{"compound": "shorted BaTiO₃ FeCAP (P4mm phase, (001) orientation) with RuO₂-terminated SrRuO₃(001) on both sides", "system": "17 cation planes thick, ending in BaO, cubic perovskite SrRuO3 strained to fit the film, abrupt single-domain model, with Pb in place of all the outermost cations at its top interface, at the bottom electrode", "method": "LDA on r2SCAN+rVV10 geometries", "remark": "the same calculation in r2SCAN+rVV10 missed its lab check; sensitive to spin; a band edge may be pinned at the Fermi level; a band edge is near the Fermi level in r2SCAN+rVV10, so carriers may spill into the film; includes any change in the interface's bonding", "Φ_n(P away from electrode) − Φ_n(P toward electrode) [eV]": 0.75}
{"compound": "germanium-I", "system": "substitutional Y (YGe), using elemental reference phases for the atomic chemical potentials", "method": "r2SCAN with HSE06 band edges", "remark": "an unsure finite-size correction; not checked against measurements", "defect formation energy E^f for a mid-gap Fermi level [eV]": 1.21, "equilibrium charge state for a mid-gap Fermi level [e]": -1}